LAK + Landauer transport run on P at the (10-13)[1-210] symmetric tilt grain boundary in hcp Ru, substituting for Ru, 1.5 solute atoms per nm² (remark: the same calculation in r2SCAN missed its lab check on pure metals' clean boundaries; may not be converged) finished: excess specific resistance relative to the clean boundary = 0.088 fΩ m², resistance-area product = 0.407 fΩ m², average probability of electron reflection = 41.9 %, area-normalized Landauer conductance = 1.030 ×10¹⁵ S/m²
LC-ωPBE-D3(BJ)/SMD//B3LYP-D4 run on splitting of the silicon–hydrogen bond of SiH(SiH3)2–H (a cluster mimicking silicon) by the F⁻ anion in water, 1 further explicit water, etchant at 1 mol/L, associative path (remark: this method missed its lab check; the change with temperature is unreliable; with so few waters the separated reactants lie too high, so the etchant seems too reactive) finished: common logarithm of the transition-state theory (TST) rate per bond per second in 1 molar etchant at 80 °C = -0.3
r²SCAN run on wurtzite AlN (P63mc), Hg on Al's site, net spin 1 μB at charge 0 and 0 μB at charge -1 (remark: such values missed their lab check) finished: lattice relaxation energy in charge state 0, starting from the relaxed structure of charge state -1 = 0.47 eV, Huang–Rhys factor in charge state 0, starting from the geometry of charge state -1 = 12, effective harmonic phonon energy of the q = 0 potential energy curve in the 0/-1 configuration coordinate diagram = 25 meV, lattice relaxation energy in charge state -1, starting from the relaxed structure of charge state 0 = 0.52 eV, Huang–Rhys factor in charge state -1, starting from the geometry of charge state 0 = 14, effective harmonic phonon energy of the q = -1 potential energy curve in the 0/-1 configuration coordinate diagram = 28 meV
rev-vdW-DF2 run on SiH2Cl on the Si-terminated TiSi2(111) slab (Strukturbericht C54, initial Br adatom density 8.8 per nm²), supercell area of 1.36 nm² (remark: the surface itself rearranges; the layer has a lower arrangement that the search missed; the search may have missed a lower arrangement of the layer; may include a further rebuilding of the surface; the layer is metastable) finished: shortest Si(adsorbate)–Si(surface) bond length = 2.40 Å, r(Si–H) within the adsorbate = 1.49 Å, r(Si–Cl) within the adsorbate = 2.08 Å
r²SCAN on r²SCAN+rVV10 geometries run on clean Cu(111), Br atom (bonded to 3 Cu of the surface) of adsorbed atomic Br, areal coverage of 1.14 per square nanometer finished: Bader effective charge of bromine in the ground state = -0.45 e, atoms-in-molecules (AIM) charge on Br with the core vacancy present and its charge counted = 0.02 e, change in adsorbate Bader electron population from the ground state to the core-hole state (overestimates electron transfer) = 0.54
r²SCAN+rVV10 run on antipolar Pbca phase of HfO2 with 12.5% of the cations replaced by Ce, layer by layer, in adjacent cation planes normal to the b axis of the ferroelectric phase, no external stress, supercell composition Hf28Ce4O64 finished: mean Bader charge on Ce atoms = 2.41 e, mean Bader charge on Hf atoms = 2.73 e, mean Bader charge on O atoms = -1.34 e
harmonic transition-state theory on rev-vdW-DF2 run on RhCl(CO)2* → RhCl(CO)* + CO* on Rh(111) precovered with 23.8 B atoms/nm², supercell area of 1.01 nm² (remark: this method missed its lab check on clean surfaces' barriers; the layer has a lower arrangement that the search missed; the barrier may be too high, as the path starts above the reactants' lowest state; the surface itself rearranges; the layer rearranges into a lower form than its reference; may be too fast, as any rise to the separated fragments isn't counted) finished: log10 of the reactive sticking coefficient at 300 °C = 0.0
r²SCAN+rVV10 run on hydroxylated α-quartz SiO2(0001) (9.7 geminal silanols/nm²), etch step (*O)Si(OH)3 + H3PO4(g) → *OH + Si(OH)3(OPO(OH)2)(g) (H3PO4 breaking the last Si-O back bond; once the site has reacted with 1 H2O), cell area 1.44 nm² (remark: this method missed its lab check on barriers; a barrierless path may exist; a higher saddle may lie on the way) finished: reaction barrier measured from the adsorbed initial state = 1.40 eV, TS energy relative to isolated reactants = 0.18 eV, activation energy of the reverse reaction starting from the adsorbed products = 1.19 eV, effective barrier (largest energy rise from an earlier to a later state along the pathway, including desorption) = 1.83 eV
r²SCAN on r²SCAN+rVV10 geometries run on gaseous (benzene)(1,3-cyclohexadiene)ruthenium (Ru(C6H6)(chd)), Ru atom (bonded to 10 C), isolated molecule finished: Bader effective charge of ruthenium in the ground state = 0.61 e, atoms-in-molecules (AIM) charge on Ru with the core vacancy present and its charge counted = 0.32 e
r²SCAN run on monoclinic hafnium(IV) oxide, N_i-N_i complex, +2 charge state, on the oxygen site with 3 hafnium neighbors between 2.04 and 2.14 Å (remark: such values missed their lab check) finished: initial-state O 1s core-level binding energy shift relative to the pristine crystal for an atom 2.9 Å from the defect center (2nd highest value among 3 inequivalent site types at that distance) = 0.46 eV, oxygen 1s initial-state core-level shift (CLS) in binding energy with respect to the pristine crystal, for the one atom with the highest value among 3 inequivalent types 2.9 Å from the center of the defect = 0.52 eV, O 1s XPS binding energy shift from the pristine host (initial-state approximation, one atom 3.2 Å away from the defect center) = 0.53 eV, O 1s XPS binding energy shift from the pristine host (initial-state approximation, one atom 3.6 Å away from the defect center) = 0.75 eV, O 1s XPS binding energy shift from the pristine host (initial-state approximation, one atom 4.0 Å away from the defect center) = 0.70 eV, O 1s XPS binding energy shift from the pristine host (initial-state approximation, one atom 4.3 Å away from the defect center) = 0.72 eV
HSE run on β-Si3N4 (P63/m), Au on Si's site, in its lowest form at each charge (remark: the spin is unsure; not checked against measurements) finished: P_min (q = -1, EF at VBM), lowest principal value of the elastic dipole tensor Pij (P > 0 for expansion) = 6.8 eV, elastic dipole tensor, middle principal component, q = -1, EF at VBM, positive if the defect expands the lattice = 18.5 eV, most positive principal value of the elastic dipole tensor for charge state -1, Fermi level pinned at the VBM (positive for an expansive defect) = 25.8 eV
r²SCAN+rVV10 run on Hf_Al substitutional defect at the 180° DW on (21-30) in wz-AlN, stepped IDB* (a kink each 2½ cells), propagating through movement of those kinks, net defect charge +1, one defect in each 123 Å² of wall (remark: not checked against measurements; uncorrected for its images' field, which can attract the wall) finished: Ea for the wall step through the defect, easier direction = 1.060 eV, migration barrier for the domain-wall step through the defect, harder direction = 1.067 eV, maximum cumulative energy rise as the domain wall passes the defect, easier direction = 1.558 eV, ΔE_barrier for the DW to pass the defect, overall, harder direction = 1.558 eV
r²SCAN+rVV10 run on antipolar orthorhombic (Pbca) HfO2 doped with 6.25 cat.% Ti, epitaxial constraint: polar phase (111), biaxial strain +2%, orientation of lowest energy for this phase, 1 SQS, Hf30Ti2O64 finished: effective coordination number of titanium = 6.2, average bond length lav of Ti = 2.050 Å, effective coordination number of hafnium = 6.8, average bond length lav of Hf = 2.147 Å, effective coordination number of oxygen = 3.4, average bond length lav of O = 2.138 Å
a mean-field microkinetic model on rev-vdW-DF2 (worse than guessing on published processes) run on thermal atomic layer deposition of Mo on Mo(110) from Mo(CH2CHCHCH2)3 and O2, with Mo(CH2CHCHCH2)3 dosed first, doses: 10 Pa for 2 s then 100 Pa for 10 s, with 5 s purges (remark: this model missed its lab check; depends on steps whose barriers are unknown; the precursor already loosens a ligand as it lands; the model has no sink for the precursor's carbon, so any that stays limits growth; saturation is unsure, as dense layers rebuild the surface; rests on which adsorbates are assumed to crowd each other; the precursor may go on decomposing, so the real window may end far lower; the film may be impure) finished: lowest deposition temperature within the ALD window, scanned from 50 to 400 °C = 400 °C
PBE0-D3(BJ)/SMD//B3LYP-D4 run on aqueous cleavage of the Si-O bond of Si(OH)2-O in the ring Si(OH)2O(SiH2O)4 (a cluster model of SiO2) by HF, explicit solvation by 3 further H2O, 1 mol dm⁻³ etchant, associative mechanism as an alternative to the lowest route found (remark: this method missed its lab check) finished: effective activation Gibbs energy at 25 °C (maximum rise above the lowest preceding minimum, reactants included) = 50.8 kJ/mol
PBE0-D3(BJ)/SMD//B3LYP-D4 run on aqueous cleavage of the Hf-O bond of Hf(OH)3-OZr(OH)3 (a cluster model of doped or mixed HfO2) by F⁻, explicit solvation by 3 further H2O, 1 mol dm⁻³ etchant, mechanism in which the metal first coordinates the new ligand (remark: this method missed its lab check; the change with temperature is unreliable; the metal has fewer neighbors than in many solids, so may react far more easily than its film; the metal may hold too few waters; ωB97M-V's barriers on metals are below measured ones; forms with a further bridge, which can be much lower, were left out) finished: common logarithm of the transition-state theory (TST) rate per bond per second in 1 molar etchant at 80 °C = 4.7